According to HSE06+rVV10 on r²SCAN+rVV10 geometries, one rhodium atom on free-standing monolayer 1H-MoSe₂ with oxygen in place of one selenium of the upper face (remark: the same calculation in r2SCAN+rVV10 missed its lab check) has a depth of the deepest binding site below the free-atom energy (positive if bound) of 2.42 eV, a transition-state energy relative to the isolated atom, for passage through the sheet of -0.67 eV, a relative energy of the deepest site (zero: adatom on pristine sheet) of 0.00 eV and an energy change from an adatom on the pristine sheet to the transition state for crossing the sheet of 1.75 eV.

According to HSE06+rVV10 on r²SCAN+rVV10 geometries, Cu adatom on free-standing DV-graphene (remark: the same calculation in r2SCAN+rVV10 missed its lab check) has a depth of the deepest binding site below the free-atom energy (positive if bound) of 5.09 eV and a relative energy of the deepest site (zero: adatom on pristine sheet) of -4.84 eV.

According to rev-vdW-DF2 on r²SCAN+rVV10 geometries, isolated Ta atom on free-standing monolayer h-BN with a tetravacancy (one N and its 3 neighbours removed) whose 6 rim sites are occupied by O (remark: the same calculation in r2SCAN+rVV10 missed its lab check) has a depth of the deepest binding site below the free-atom energy (positive if bound) of 1.01 eV, a transition-state energy relative to the isolated atom, for passage through the sheet of -0.40 eV, a relative energy of the deepest site (zero: adatom on pristine sheet) of -0.35 eV and an energy change from an adatom on the pristine sheet to the transition state for crossing the sheet of 0.26 eV.

At the r2SCAN meta-GGA level, the Ag_Cu–F_Cu defect pair in cubic Cu (Fm3̄m) (108-site supercell, 2.80 Å apart, on lattice sites 2.53 Å apart, sharing no host neighbours) (remark: this method missed its lab check on indium's pairs in Cu and Ag) shows a binding energy Eb (positive values indicate an attractive interaction) of 0.190 eV.

According to r²SCAN+rVV10, one Na atom on free-standing monolayer 1H-WSe2 with O in place of one Se of the upper face (remark: this method missed its lab check) has a depth of the deepest binding site below the free-atom energy (positive if bound) of 1.28 eV, a transition-state energy relative to the isolated atom, for passage through the sheet of 4.49 eV, a lowest-energy-site energy with respect to bulk sodium of -0.15 eV, a formation energy of the pass-through transition state, referenced to bulk Na of 5.62 eV, a relative energy of the deepest site (zero: adatom on pristine sheet) of -0.48 eV and an energy change from an adatom on the pristine sheet to the transition state for crossing the sheet of 5.29 eV.

According to r²SCAN+rVV10, one Na atom on unsupported monolayer h-BN with one missing B atom (remark: this method missed its lab check) has a depth of the deepest binding site below the free-atom energy (positive if bound) of 4.15 eV, a transition-state energy relative to the isolated atom, for passage through the sheet of -0.99 eV, a lowest-energy-site energy with respect to bulk sodium of -3.02 eV, a formation energy of the pass-through transition state, referenced to bulk Na of 0.14 eV, a relative energy of the deepest site (zero: adatom on pristine sheet) of -4.01 eV and an energy change from an adatom on the pristine sheet to the transition state for crossing the sheet of -0.85 eV.

At the r²SCAN+rVV10 level, one Au atom on a free-standing 1H-MoTe₂ sheet with an isolated Mo vacancy (remark: this method missed its lab check) shows a depth of the deepest binding site below the free-atom energy (positive if bound) of 4.30 eV, a transition-state energy relative to the isolated atom, for passage through the sheet of -1.84 eV, a lowest-energy-site energy with respect to bulk gold of -0.48 eV, a formation energy of the pass-through transition state, referenced to bulk Au of 1.97 eV, a relative energy of the deepest site (zero: adatom on pristine sheet) of -2.90 eV and an energy change from an adatom on the pristine sheet to the transition state for crossing the sheet of -0.45 eV.

According to RPBE on r²SCAN+rVV10 geometries, Pd adatom on suspended graphene with a 5-7 tilt grain boundary (misorientation angle 21.8°) (remark: the same calculation in r2SCAN+rVV10 missed its lab check) has a depth of the deepest binding site below the free-atom energy (positive if bound) of 0.90 eV, a transition-state energy relative to the isolated atom, for passage through the sheet of 5.32 eV, a relative energy of the deepest site (zero: adatom on pristine sheet) of -0.24 eV and an energy change from an adatom on the pristine sheet to the transition state for crossing the sheet of 5.97 eV.

At the r²SCAN+rVV10 level, single Sr atom on freestanding pristine monolayer 1H-MoTe₂ (remark: this method missed its lab check) shows a depth of the deepest binding site below the free-atom energy (positive if bound) of 1.42 eV, a transition-state energy relative to the isolated atom, for passage through the sheet of 1.52 eV, a lowest-energy-site energy with respect to bulk strontium of 0.56 eV and a formation energy of the pass-through transition state, referenced to bulk Sr of 3.50 eV.

At the RPBE on r²SCAN+rVV10 geometries level, one In atom on unsupported monolayer h-BN with one missing N atom (remark: the same calculation in r2SCAN+rVV10 missed its lab check) shows a depth of the deepest binding site below the free-atom energy (positive if bound) of 1.41 eV, a transition-state energy relative to the isolated atom, for passage through the sheet of 4.06 eV, a relative energy of the deepest site (zero: adatom on pristine sheet) of -1.51 eV and an energy change from an adatom on the pristine sheet to the transition state for crossing the sheet of 3.96 eV.

At the rev-vdW-DF2 on r²SCAN+rVV10 geometries level, single Cr atom on suspended single-layer 1T-SnS₂ with one V_S in the top face (remark: the same calculation in r2SCAN+rVV10 missed its lab check; a lower state that displaces an atom of the sheet isn't counted) shows a depth of the deepest binding site below the free-atom energy (positive if bound) of 4.69 eV and a relative energy of the deepest site (zero: adatom on pristine sheet) of -1.09 eV.

According to PBEsol on rescaled r²SCAN geometries, the C-H interstitial pair in tetragonal CuAl₂ (I4/mcm) (θ phase structure, 96-site supercell, 1.13 Å apart, sharing 2 host neighbours, C beside 4 Al, H beside 2 Al) (remark: not checked against measurements) has a binding energy Eb (positive values indicate an attractive interaction) of -0.532 eV.

According to rev-vdW-DF2, single Na atom on freestanding pristine monolayer 1H-NbS₂ (remark: the same calculation in r2SCAN+rVV10 missed its lab check) has a depth of the deepest binding site below the free-atom energy (positive if bound) of 3.19 eV, a transition-state energy relative to the isolated atom, for passage through the sheet of 2.52 eV, a lowest-energy-site energy with respect to bulk sodium of -2.17 eV and a formation energy of the pass-through transition state, referenced to bulk Na of 3.54 eV.

At the r²SCAN+rVV10 level, one Au atom on free-standing monolayer h-BN with a four-atom hole (one N and its three neighbours) (remark: this method missed its lab check) shows a depth of the deepest binding site below the free-atom energy (positive if bound) of 5.27 eV, a lowest-energy-site energy with respect to bulk gold of -1.45 eV and a relative energy of the deepest site (zero: adatom on pristine sheet) of -4.73 eV.

According to rev-vdW-DF2 on r²SCAN+rVV10 geometries, a single Rh atom on free-standing graphene with a four-atom hole made by removing one C and the three atoms bonded to it, whose 6 rim atoms each carry one H (remark: the same calculation in r2SCAN+rVV10 missed its lab check; a lower state that displaces an atom of the sheet isn't counted) has a depth of the deepest binding site below the free-atom energy (positive if bound) of 3.39 eV and a relative energy of the deepest site (zero: adatom on pristine sheet) of -1.61 eV.

At the RPBE on r²SCAN+rVV10 geometries level, one Mn atom on free-standing monolayer 1T-PtSe2 with two Se vacancies, one in each face and as close as they can be (remark: the same calculation in r2SCAN+rVV10 missed its lab check; a lower state that displaces an atom of the sheet isn't counted) shows a depth of the deepest binding site below the free-atom energy (positive if bound) of 3.36 eV and a relative energy of the deepest site (zero: adatom on pristine sheet) of -1.94 eV.